Calculated properties

## Cd2GeAs4 (Pnma, No. 62), substitutional Li impurity at the As site (Li_As) (4-fold site), on 1 of 16 sublattice sites
DFT-HSE06 results
remark: doubtful
calculated largest gap near E_F: 0.774 eV
calculated highest occupied to lowest unoccupied eigenvalue gap: 0.774 eV

## germanium disulfide (GeS2) (Fdd2, No. 43), substitutional Te impurity at the Ge site (Te_Ge) (site 2 of 2), on 1 of 12 sublattice sites
HSEsol results
calculated largest gap near E_F: 3.085 eV
calculated highest occupied to lowest unoccupied eigenvalue gap: 3.085 eV
observed: undoped GeS2 (phase not stated): band gap 3.4 eV